[optB86b-vdW on r2SCAN geometries] NbSi2 (space group P6222, #180), vacancy-mediated zinc diffusion, substituting for Si, as a complex with a vacant Si site (remark: not checked against measurements): impurity–vacancy binding energy (positive if attractive) = -0.01 eV
[r2SCAN+rVV10//rev-vdW-DF2] reaction Al(CH3CH(CH2)CH3)(dmap)* → Al(CH3CH(CH2)CH3)* + dmap* on Al-terminated Ni2Al3(10-11), dmap: 1-dimethylamino-2-propoxide (remark: the same calculation in rev-vdW-DF2 missed its lab check; DFT didn't follow the whole path): forward barrier Ea,fwd, referenced to the adsorbed reactant = 0.88 eV
[harmonic transition-state theory on r2SCAN+rVV10//rev-vdW-DF2] elementary step Al(CH3)I* → Al(CH3)* + I* on D0₂₃-type ZrAl3(110) with Al termination (remark: the same calculation in rev-vdW-DF2 missed its lab check on barriers; no saddle was found on the path): log10 of the reverse rate constant in s⁻¹ at 300 °C, per site at unit coverages = 10.2
[optB88-vdW//rev-vdW-DF2] surface reaction Si2H6(ads) → 2 SiH3(ads) on Si-terminated CoSi2(111) with 6.3 CH2CHCH2 per nm² coadsorbed, 1.12 nm² surface supercell (remark: the same calculation in rev-vdW-DF2 missed its lab check on clean surfaces' barriers; the surface itself rearranges; the search may have missed a lower arrangement of the layer; no saddle, and the path may rise further): proposed-path barrier height above the adsorbed initial state = 2.85 eV, highest energy on the proposed pathway, relative to the vapour-phase reactant = 2.34 eV
[HSE06] Pt on Si's site with added H near the interface of HfO2/SiO2 on Si0.75Ge0.25(001) strained to Si, 3.1 Å into the Si0.75Ge0.25 from interface 1, the upper (001) face of Si0.75Ge0.25 against SiO2 (remark: one site in one model; not checked against measurements): (0/-1) charge transition level above the VBM of Si0.75Ge0.25 = 0.21 eV
[CCSD(T)//ωB97X-D3(BJ)] gas-phase reaction between SnCl4 and GeH3 yielding SnCl3 and GeH3Cl by abstraction: enthalpy of reaction at 298 K = -51.6 kJ mol⁻¹
[ωB97M-V/C-PCM//B3LYP-D4] Hf–O bond cleavage of the Hf(OH)3–OY(OH)2(H2O) cluster (a doped/mixed HfO2 model) by OH⁻ in water, 3 additional explicit water molecules, 1 M etchant, hydrolysis (remark: this method missed its lab check; includes the metal's uptake of water; the metal may hold too few waters; forms with a further bridge, which can be much lower, were left out): ΔGTS relative to the free reactants for Hf–O bond scission at 25 °C = -130.5 kJ mol⁻¹, product-complex free energy at 25 °C, referenced to the free reactants = -152.1 kJ mol⁻¹
[PBEsol on r2SCAN geometries] TaN (space group P-6m2, #187), beryllium substituting for tantalum (remark: not checked against measurements): Be impurity formation energy, referenced to bulk Be and bulk Ta = 3.47 eV
[r2SCAN+rVV10] bare Ru(0001), gain peak (mostly the umbrella of CH3 bonded to three Ru) in the infrared difference spectrum (after less before, reacting groups only, field normal to the surface, 20 cm-1 line width) of the step GaMe3 → GaMe2* + Me*, 1.0 nm² cell (remark: not checked against measurements; the product may have lower forms): integrated absorption intensity A gained per cell, as for one IR line of equal height = 12 km/mol
[r2SCAN+rVV10] AlEt3 adsorbed on fluorinated rutile TiO2(110), with 5.2 terminal F and 5.2 bridging F per nm², molecular adsorption, coverage 0.87 nm⁻² (remark: the gap nearly closes, so it's sensitive to the cell and method; the surface is metastable, as it has a lower form; at best metastable, as a reacted form is lower in r2SCAN+rVV10): total Bader charge summed over the adsorbate atoms, net of nuclear charge = 0.49 e, change in vacuum level on adsorption = -1.35 eV, magnitude of the net Hirshfeld spin moment on the adsorbate = 0.46 μB
[LAK with a full core hole on r2SCAN geometries] amorphous Ga-Zn mixed oxide with a molar Ga-to-Zn ratio of 1:1, O atom (neighbours Ga at 1.81 Å (which has 4 O), Zn at 1.89 Å (4 O), Zn at 1.90 Å (4 O)), quenched sample no. 3, free of defects, convolved with a 1 eV broadening function, energies calibrated on the observed peak of ZnO (remark: such values missed their lab check; a learned potential made the glass): leading-edge position of the O K-edge XAS at σ_abs = 0.25 Mb = 532.14 eV, normalized first moment of the O K-edge XAS spectrum over 528–548 eV = 538.48 eV, 1st peak energy in O K-XANES (of 2 peaks) = 535.1 eV, position of the 2nd of 2 oxygen K-edge absorption peaks = 540.1 eV
[TASK] H interstitial near where pseudomorphic Al0.5Ga0.5N meets the (0001) face of GaN, 0.1 Å into the Al0.5Ga0.5N from interface 2, the N face, (000-1), of GaN against Al0.5Ga0.5N, bonded to 1 Ga + 1 N at charge +1, bonded to 2 Al + 1 Ga at charge -1 (remark: one site in one model; a metastable level in HSE06; the same calculation in HSE06 missed its lab check): (0/-1) charge transition level above the VBM of GaN = 1.21 eV
[r2SCAN] monoclinic HfO2 (space group P21/c, #14), complex of carbon substituting for oxygen and tin substituting for hafnium, on O bonded to 3 Hf at 2.08 Å on average, magnetization 0 μB per cell at charge +2 and 1 μB per cell at charge +1, not the lowest-energy form at charge +2 (remark: a lower electronic state was found; one charge is never the lowest (negative U); such values missed their lab check): 0 K emission peak width (FWHM) for capture of a CBM electron by the +2 charge state = 0.56 eV
[HSE06-D3(BJ)//r2SCAN+rVV10] hydroxylated rutile SnO2(110), with 4.7 terminal OH and 4.7 bridging OH per nm², reaction O-H* + Sn(OMe)4 → O-Sn(OMe)3* + MeOH (first ligand exchange), 1.29 nm² cell (remark: not checked against measurements; sensitive to the slab's thickness): ΔE_rxn from the separated reactants to the separated products, at the most favourable site found = -1.26 eV
[RPBE on r2SCAN geometries] Nb on Ru's site in amorphous Ru46W28N26, mean over sites (remark: not checked against measurements; a learned potential made the glass; only 2 sites gave a value): energy of substitution with Nb and Ru chemical potentials taken from the bulk elements = -1.23 eV
[HSE06] an As vacancy near the interface of pseudomorphic Al0.25Ga0.75As on GaAs(001), 7.8 Å into the Al0.25Ga0.75As from interface 2, at a site bonded to 1 Al + 3 Ga (remark: one site in one model; a metastable level; this method missed its lab check; includes rebonding): ε_vert(0→-1) − E_VBM(GaAs) = 0.94 eV, Franck-Condon relaxation energy in charge state -1 after the vertical transition from 0 = 0.32 eV, ε_vert(-1→0) − E_VBM(GaAs) = 0.08 eV, Franck-Condon relaxation energy in charge state 0 after the vertical transition from -1 = 0.54 eV, offset ΔQ of the potential energy minima in the configuration coordinate diagram, 0/-1 = 12.3 amu^½ Å
[PBEsol on HSE06 geometries] MgO (space group Fm-3m, #225), complex of boron substituting for magnesium and fluorine substituting for oxygen, charge -1, spin 1/2, about Cs symmetry, nucleus: O with 5 Mg at 1.98 to 2.06 Å, 3.24 Å from the atom with the most spin: isotropic part of the ¹⁷O hyperfine tensor = -13.4 MHz, axial component of the ¹⁷O hyperfine tensor, (A∥ − A_iso)/2 = -1.20 MHz, ¹⁷O quadrupole coupling constant = 1.43 MHz, spin-up minus spin-down electron count in the atom's Voronoi cell = 0.014 electrons
[transition-state theory with Eckart tunneling on ωB97M-V//ωB97X-D3(BJ)] gas-phase formation of TaBr2Cl3 and HBr from TaBr3Cl2 and HCl by protonolysis (remark: this method missed its lab check on rates): log₁₀ of the rate coefficient in cm³ molecule⁻¹ s⁻¹ at 100 °C in the high-pressure limit = -16.1, log₁₀ of the rate coefficient in cm³ molecule⁻¹ s⁻¹ at 200 °C in the high-pressure limit = -15.5, log₁₀ of the rate coefficient in cm³ molecule⁻¹ s⁻¹ at 300 °C in the high-pressure limit = -15.0, log₁₀ of the rate coefficient in cm³ molecule⁻¹ s⁻¹ at 400 °C in the high-pressure limit = -14.6
[PBEsol on HSE06 geometries] β-Si3N4 (space group P63/m), Tc on Si's site, charge -2, spin 1/2, about C1 symmetry, nucleus: Si with 4 N at 1.64 to 1.77 Å, 3.03 Å from the atom with the most spin: spin-up minus spin-down electron count in the atom's Voronoi cell = 0.019 electrons
[r2SCAN] a-InGaZnO4 (cooling rate 270 K/ps), O atom (bonded to 1 Ga and 2 Zn; to 1 Ga and 3 Zn without the defect; 2.72 Å from the defect) at an O vacancy with one H 3.6 Å away (charge -1; as H on metal; the missing O was bonded to 2 In and 1 Ga; the metals nearest to the vacant site are Zn at 1.5 Å, In at 1.9 Å, Zn at 2.1 Å, Zn at 2.6 Å and Ga at 3.0 Å) (remark: such values missed their lab check; a learned potential made the glass; metals trap two of the electrons, and in HSE06 such forms are almost never as stable as charge +1; includes a lasting rearrangement of the glass): nuclear quadrupole coupling constant C_Q of ¹⁷O = 5.36 MHz, ηQ = 0.72
[PBE0-D3(BJ)/SMD//B3LYP-D4] aqueous cleavage of the Sn-O bond of Sn(OH)3-OSn(OH)2CH3 (a cluster model of a tin-oxo resist) by acid hydrolysis with H3O⁺, 3 additional explicit water molecules, 1 M etchant, hydrolysis (remark: this method missed its lab check; the metal has fewer neighbors than in many solids, so may react far more easily than its film; the metal may hold too few waters; ωB97M-V's barriers on metals are below measured ones; forms with a further bridge, which can be much lower, were left out): free energy of activation ΔG_act (25 °C, max. rise from reactants or any prior minimum) = 21.8 kJ mol⁻¹, log10 of the reaction rate per bond in 1/s from the Eyring equation at 25 °C with 1 M etchant = 9.0
[LAK on r2SCAN geometries] amorphous phase of In-Ga-Zn-O with 2:1:1 cation stoichiometry, O atom (bonded to 2 In and 2 Ga; 2.38 Å from the defect) at an O vacancy holding one H (charge -1; as H on metal; the missing O was bonded to 1 In, 1 Ga and 1 Zn; nearest metals Zn at 1.5 Å, Ga at 1.8 Å, In at 2.0 Å, Ga at 2.7 Å and Zn at 3.5 Å) (remark: such values missed their lab check; a learned potential made the glass; the structure isn't a minimum in HSE06; it may ionize in a larger cell; metals trap two of the electrons, and in HSE06 such forms are almost never as stable as charge +1): nuclear quadrupole coupling constant C_Q of ¹⁷O = 1.30 MHz
[DD-PBE0 on HSE06 geometries] wurtzite AlN (space group P63mc, #186), complex of boron substituting for aluminum and magnesium substituting for aluminum, charge 0, spin 1/2, about Cs symmetry, nucleus: Al with 4 N at 1.87 to 1.90 Å, 1.9 Å from the atom with the most spin (remark: the isotropic part lacks core polarization): isotropic ²⁷Al HFCC = -25.1 MHz, ²⁷Al anisotropic hyperfine constant b (A∥ = a + 2b) = 1.41 MHz
[r2SCAN] AlAs (space group F-43m, #216), under (110)[1-10] shear, all other stress components relaxed: interatomic distance of the most elongated Al-As neighbor pair at 0% applied shear strain = 2.457 Å, interatomic distance of the most elongated Al-As neighbor pair at 1.4% applied shear strain = 2.458 Å, interatomic distance of the most elongated Al-As neighbor pair at 3.5% applied shear strain = 2.458 Å, interatomic distance of the most elongated Al-As neighbor pair at 7% applied shear strain = 2.459 Å, interatomic distance of the most elongated Al-As neighbor pair at 10.5% applied shear strain = 2.461 Å, interatomic distance of the most elongated Al-As neighbor pair at 14% applied shear strain = 2.464 Å